According to DFT-LDA, MoMg6 intermetallic (#225) (remark: without LO-TO splitting) has a highest phonon wavenumber at q = 0 (without LO–TO splitting) of 382 cm^-1.
At the PET-MAD-S 1.6 (machine-learned potential) level, Pd4Cu3Ga intermetallic (#139) (remark: without LO-TO splitting) shows a highest phonon wavenumber at q = 0 (without LO–TO splitting) of 219 cm^-1.
According to GGA-PBEsol, Fe2Pt3Pd7 intermetallic (#12) (remark: without LO-TO splitting) has a highest phonon wavenumber at q = 0 (without LO–TO splitting) of 236 cm^-1.
According to PET-OMat-S (machine-learned potential), SrMg2Pt (Cmcm) (remark: without LO-TO splitting) has a highest phonon wavenumber at q = 0 (without LO–TO splitting) of 259 cm^-1.